Computed values

Within r²SCAN+rVV10, wurtzite-structure GaN with 6.25% cation-site occupancy by zirconium and 2.08% charge-compensating metal-site vacancies (zero pressure, single Ga44Zr3N48 SQS realization, uniform (no nucleation or domain walls) switching through the layered hexagonal structure) is found to have a mean anion travel with respect to the cation sublattice of 1.244 Å and an effective anion charge averaged over the switching path of -2.97 e. Mg and V co-doped wurtzite AlN (16.7% and 8.33% of cation sites, respectively) (zero pressure, single Al36Mg8V4N48 SQS realization, uniform (no nucleation or domain walls) switching through the layered hexagonal structure) was studied in r²SCAN+rVV10, where its mean anion travel with respect to the cation sublattice equals 1.168 Å and its effective anion charge averaged over the switching path equals -3.02 e. polar orthorhombic ZrO2 (space group 29) with a cation-site Ge fraction of 6.25% ((111) film, 0% biaxial strain, Zr30Ge2O64 SQS cell, homogeneous polarization switching with polar and spacer layers interchanged) was studied in r²SCAN+rVV10, where its mean anion travel with respect to the cation sublattice equals 0.472 Å and its effective anion charge averaged over the switching path equals -1.94 e. polar o-ZrO2 with 6.25% of the cations replaced by Sc and 1.56% of the O sites left vacant as compensation ((001) film, -3% biaxial strain, Zr30Sc2O63 SQS cell, homogeneous polarization switching with polar and spacer layers interchanged) was studied in r²SCAN+rVV10, where its mean anion travel with respect to the cation sublattice equals 0.577 Å and its effective anion charge averaged over the switching path equals -2.08 e. Within r²SCAN+rVV10, polar o-HfO2 with 18.8% of the cations replaced by Fe and 4.69% of the O sites left vacant as compensation (stress-free boundary conditions, one quasirandom Hf26Fe6O61 simulation cell, whole-cell polarization switching that swaps polar and spacer layers) (remark: an electronic state is unsure) is found to have a mean anion travel with respect to the cation sublattice of 0.444 Å and an effective anion charge averaged over the switching path of -1.94 e. Within r²SCAN+rVV10, wurtzite GaN:Be (18.8% of cation sites) with compensating N vacancies (6.25% of N sites) (zero pressure, single Ga39Be9N45 SQS realization, uniform (no nucleation or domain walls) switching through the layered hexagonal structure) is found to have a mean anion travel with respect to the cation sublattice of 1.241 Å and an effective anion charge averaged over the switching path of -2.93 e. Within r²SCAN+rVV10, polar orthorhombic (Pca21) ZrO2 ((001) film at -2% biaxial strain, uniform polarization reversal with the polar and spacer layers swapping roles) is found to have a mean anion travel with respect to the cation sublattice of 0.611 Å and an effective anion charge averaged over the switching path of -2.04 e. Within r²SCAN+rVV10, polar orthorhombic (Pca21) ZrO2 with Ca on 3.12% of the cation sites and Ta on 6.25% of the cation sites (stress-free, one quasi-random Zr29Ta2CaO64 cell, uniform polarization reversal with oxygen crossing the cation planes, through Pbcm) is found to have a mean anion travel with respect to the cation sublattice of 0.695 Å and an effective anion charge averaged over the switching path of -2.02 e. Within r²SCAN+rVV10, orthorhombic Pca2_1 ZrO2 with Y and Ga on 3.12% and 3.12% of the cation sites and compensating V_O on 1.56% of the O sites (stress-free boundary conditions, one quasirandom Zr30YGaO63 simulation cell, whole-cell polarization switching that swaps polar and spacer layers) is found to have a mean anion travel with respect to the cation sublattice of 0.517 Å and an effective anion charge averaged over the switching path of -1.97 e. polar o-ZrO2 with 9.38% of the cations replaced by Ni and 4.69% of the O sites left vacant as compensation (zero stress, single Zr29Ni3O61 SQS, homogeneous polarization switching via the tetragonal phase) was studied in r²SCAN+rVV10, where its mean anion travel with respect to the cation sublattice equals 0.425 Å and its effective anion charge averaged over the switching path equals -2.01 e. polar orthorhombic (Pca21) ZrO2 with Y on 3.12% of the cation sites and F on 1.56% of the anion sites (stress-free, one quasi-random Zr31YO63F cell, uniform polarization reversal with the polar and spacer layers swapping roles) was studied in r²SCAN+rVV10, where its mean anion travel with respect to the cation sublattice equals 0.569 Å and its effective anion charge averaged over the switching path equals -1.95 e. Within r²SCAN+rVV10, orthorhombic Pca2₁ Hf0.5Zr0.5O2 (+1% biaxially strained (111) film, disorder represented by a single Hf16Zr16O64 SQS, concerted polarization flip via Pbcm as the oxygens pass between cations from one side of their plane to the other) is found to have a mean anion travel with respect to the cation sublattice of 0.714 Å and an effective anion charge averaged over the switching path of -2.04 e. Within r²SCAN+rVV10, La-doped polar orthorhombic (Pca2_1) ZrO2 with La on 6.25% of cation sites, compensating vacancies on 1.56% and uncompensated vacancies on 1.56% of the O sites (zero stress, single Zr30La2O62 SQS, homogeneous polarization switching via the tetragonal phase) (remark: an electronic state is unsure) is found to have a mean anion travel with respect to the cation sublattice of 0.482 Å and an effective anion charge averaged over the switching path of -1.90 e. Within r²SCAN+rVV10, Y,Nb-codoped polar orthorhombic HfO2 (Pca2₁) with 3.12% Y and 3.12% Nb on the cation sites (zero stress, one Hf30YNbO64 SQS supercell, coherent switching, oxygen moving across the cation planes, Pbcm pathway) is found to have a mean anion travel with respect to the cation sublattice of 0.691 Å and an effective anion charge averaged over the switching path of -2.04 e. Ta,N-codoped polar orthorhombic Hf0.5Zr0.5O2 (Pca2₁) with Ta on 3.12% of cation sites and N on 1.56% of anion sites (zero stress, one Zr16Hf15TaO63N SQS supercell, coherent switching, oxygen moving across the cation planes, Pbcm pathway) was studied in r²SCAN+rVV10, where its mean anion travel with respect to the cation sublattice equals 0.691 Å and its effective anion charge averaged over the switching path equals -2.03 e. Within r²SCAN+rVV10, Gd,Nb-codoped polar orthorhombic ZrO2 (Pca2₁) with 6.25% Gd and 6.25% Nb on the cation sites (zero stress, single Zr28Gd2Nb2O64 SQS, homogeneous polarization switching via the tetragonal phase) is found to have a mean anion travel with respect to the cation sublattice of 0.571 Å and an effective anion charge averaged over the switching path of -1.98 e. polar o-HfO2 with 12.5% of the cations replaced by Lu and 3.12% of the O sites left vacant as compensation (zero stress, one Hf28Lu4O62 SQS supercell, coherent switching, oxygen moving across the cation planes, Pbcm pathway) was studied in r²SCAN+rVV10, where its mean anion travel with respect to the cation sublattice equals 0.752 Å and its effective anion charge averaged over the switching path equals -2.02 e. In-substituted wurtzite AlN (16.7% cation-site substitution) ((0001) film, +2% biaxial strain, Al40In8N48 SQS cell, homogeneous polarization switching via the h-BN-like structure) was studied in r²SCAN+rVV10, where its mean anion travel with respect to the cation sublattice equals 1.145 Å and its effective anion charge averaged over the switching path equals -3.02 e. polar orthorhombic ZrO2 (space group 29) with a cation-site Ce fraction of 9.38% (zero stress, single Zr29Ce3O64 SQS, homogeneous polarization switching via the tetragonal phase) was studied in r²SCAN+rVV10, where its mean anion travel with respect to the cation sublattice equals 0.544 Å and its effective anion charge averaged over the switching path equals -1.96 e. Within r²SCAN+rVV10, Lu,Nb-codoped polar orthorhombic HfO2 (Pca2₁) with 12.5% Lu and 12.5% Nb on the cation sites (stress-free boundary conditions, one quasirandom Hf24Lu4Nb4O64 simulation cell, whole-cell polarization switching that swaps polar and spacer layers) is found to have a mean anion travel with respect to the cation sublattice of 0.573 Å and an effective anion charge averaged over the switching path of -1.96 e. Within r²SCAN+rVV10, polar orthorhombic ZrO2 (space group 29) with a cation-site Si fraction of 6.25% (-1% biaxially strained (111) film, disorder represented by a single Zr30Si2O64 SQS, concerted polarization flip via Pbcm as the oxygens pass between cations from one side of their plane to the other) is found to have a mean anion travel with respect to the cation sublattice of 0.819 Å and an effective anion charge averaged over the switching path of -2.02 e. Mg and Hf co-doped wurtzite GaN (12.5% and 12.5% of cation sites, respectively) (zero pressure, single Ga36Mg6Hf6N48 SQS realization, uniform (no nucleation or domain walls) switching through the layered hexagonal structure) was studied in r²SCAN+rVV10, where its mean anion travel with respect to the cation sublattice equals 1.222 Å and its effective anion charge averaged over the switching path equals -3.00 e. Within r²SCAN+rVV10, orthorhombic Pca2₁ HfO2 ((011) film, -2% biaxial strain, homogeneous switching with exchange of the polar and spacer layers) is found to have a mean anion travel with respect to the cation sublattice of 0.594 Å and an effective anion charge averaged over the switching path of -1.97 e. polar orthorhombic (Pca21) Hf0.5Zr0.5O2 with Ge on 9.38% of the cation sites (stress-free, one quasi-random Zr15Hf14Ge3O64 cell, uniform polarization reversal with oxygen crossing the cation planes, through Pbcm) was studied in r²SCAN+rVV10, where its mean anion travel with respect to the cation sublattice equals 0.844 Å and its effective anion charge averaged over the switching path equals -2.04 e.